We ran r2SCAN on HSE06 geometries on a zirconium atom occupying a silicon lattice site neighboring the potassium interstitial in alpha-quartz SiO2 (charge 0, spin 1/2, about C1 symmetry, nucleus: O with 1 Si at 1.58 Å and 1 Zr at 2.00 Å, 2.0 Å from the atom with the most spin) (remark: this charge is never the stable one) and found that its electric quadrupole interaction constant eQV_zz/h of O-17 is -2.47 MHz and its Voronoi spin population of the atom is 0.040 electrons.

We ran r2SCAN molecular dynamics on the recoil ejection of MgF4 from the surface of bare MgO(100) modified by 2:1 F-for-O replacement (11.4/nm²) (kick along the outward normal to the group MgF4 as a whole with ligands that it shared with its neighbours, which has 1 Mg-F and 7 F-Mg bonds to the surface and whose Mg lies 0.45 Å below the highest atom, 1.41 nm² cell at 0 K, one trajectory after a recoil of 23.88 eV) (remark: the fragment may still share charge with the slab where its flight was stopped) and found that its vertical displacement of MgF4 at 70.64 fs is 3.55 angstrom and its vertical displacement of MgF4 at 83.99 fs is 4.03 angstrom.

When the reaction H2O(g) → O(surface) + H2(g) on O-adsorbed Rh(111) (θ = 12.1 O/nm², initially adsorbate-free surface) (0.75 nm² cell) is calculated with rev-vdW-DF2//r2SCAN+rVV10 (remark: r2SCAN+rVV10 missed its lab check; a rebuilt layer, which a real surface needn't reach; r2SCAN+rVV10's magnetism here may be an artefact), the avg. reaction energy, zero to current coverage is 0.79 eV.

We ran r2SCAN on an O atom (bonded to 2 In and 1 Ga; 2.52 Å from the defect) at an O vacancy holding one H (charge +1; as H on metal; the missing O was bonded to 2 In and 2 Ga; nearest metals Ga at 1.9 Å, Ga at 2.2 Å, In at 2.4 Å, In at 2.4 Å and Zn at 3.5 Å) in a-In–Ga–Zn–O with cation ratio In:Ga:Zn = 2:3:1 (remark: such values missed their lab check; a learned potential made the glass) and found that its ¹⁷O quadrupolar coupling constant C_Q is 5.31 MHz and its η_Q is 0.31.

When an ordered monolayer of the carboxylic acid C7H5F9O2 (R-COOH → RCOO* + H*, R = 1H,1H,2H,2H-perfluorohexyl, H* on a surface anion) on TiO2(101) (anatase, clean surface) (2.07 molecules per nm², 2 per cell) is calculated with optB88-vdW on rev-vdW-DF2 geometries (remark: not checked against measurements), the ΔE_rxn per molecule (vs uncoated surface + gas, negative if favourable) is -2.11 eV.

When an extra W atom in amorphous Al3O3N (mean over cells' lowest sites) is calculated with HSE06 on r2SCAN geometries (remark: not checked against measurements; a learned potential made the glass), the (+4/+3) thermodynamic transition level above the valence band edge is 1.91 eV, the (+3/+1) thermodynamic transition level above the valence band edge is 2.98 eV and the (+1/0) thermodynamic transition level above the valence band edge is 3.43 eV.

We ran r2SCAN on B on Ga's site next to Sc on Ga's site in wurtzite GaN (space group P63mc) (charge +1, Cs symmetry, local vibrational mode: the highest of 8, mainly a stretch of N-B) and found that its fraction of the mode's kinetic energy localized on the defect's B atom is 0.66, its mode kinetic energy fraction on N at 1.49 Å from the defect's B is 0.27, its kinetic energy distribution (KED) fraction for the more strongly contributing of 2 N atoms located 1.53 Å from the defect B is 0.02, its mode kinetic energy fraction on N at 1.53 Å from the defect B atom (lower value of 2 such neighbors) is 0.02 and its vibration angle of the defect's B atom with respect to the c-axis is 14 deg.

When the AlBr2I* → AlBrI* + Br* step on Al-terminated D0₂₃-ZrAl3(110) is calculated with harmonic transition-state theory on r2SCAN+rVV10//rev-vdW-DF2 (remark: the same calculation in rev-vdW-DF2 missed its lab check on barriers), the log₁₀ of the forward rate constant k_f (s⁻¹) at 200 °C is 12.1, the log₁₀ of the forward rate constant k_f (s⁻¹) at 300 °C is 12.1, the log₁₀ of the forward rate constant k_f (s⁻¹) at 400 °C is 12.2, the base-10 logarithm of the per-site reverse rate constant in s⁻¹ at 300 °C and unit coverages is 10.9 and the log10 of the reaction probability per gas-surface collision at 300 °C is 0.0.

We ran harmonic transition-state theory on r2SCAN+rVV10//rev-vdW-DF2 on the reaction Ru(EtCp)2* → Ru(cyclo[C(CH2CH3)CCHCHCH])(EtCp)* + H* on Ru(10-15) precovered with 5.9 CO per nm² (1.69 nm² cell) (remark: the same calculation in rev-vdW-DF2 missed its lab check on clean surfaces' barriers; the barrier may be too low, as DFT didn't follow the whole path; any barrier to entering the layer is left out; may be too fast, as any rise to the separated fragments isn't counted) and found that its log10(s_r) at 300 °C, with s_r the reactive sticking coefficient without blocking by the layer is 0.0.

When an O atom (neighbours Ga at 1.91 Å (which has 4 O), Zn at 1.97 Å (4 O), Zn at 2.09 Å (4 O), Zn at 2.21 Å (4 O)) in amorphous Ga-Zn oxide (Ga:Zn = 1:2) (defect-free, quenched sample 5, 1 eV broadening, energy scale calibrated to ZnO's measured peak) is calculated with r2SCAN with half a core hole (remark: not checked against measurements; a learned potential made the glass), the cross section at the 1st of 3 maxima in the O K-edge NEXAFS spectrum is 1.36 Mb, the peak absorption cross section at the oxygen K edge (2nd peak out of 3) is 1.38 Mb and the O K-edge XANES intensity at the top of peak 3 of 3 (as a cross section) is 0.51 Mb.

We ran HSE06 on an Si₂=N• dangling bond with added H near the polar-face Si3N4/Al0.25Ga0.75N interface (4.6 Å into the amorphous Si3N4 from interface 2, the N face, (000-1), of Al0.25Ga0.75N against Si3N4) (remark: one site in one model) and found that its net spin polarization N↑ − N↓ in charge state 0 is 0.00 μ_B.

We ran r2SCAN on HSE06 geometries on Ga on Hf's site next to W on Hf's site in HfZrO4 (space group Pc) (polar orthorhombic phase, Hf and Zr in alternate (001) planes, charge -1, spin 1, about C1 symmetry, nucleus: Hf with 7 O at 2.04 to 2.26 Å, 3.53 Å from the atom with the most spin) and found that its Voronoi spin population of the atom is 0.004 electrons.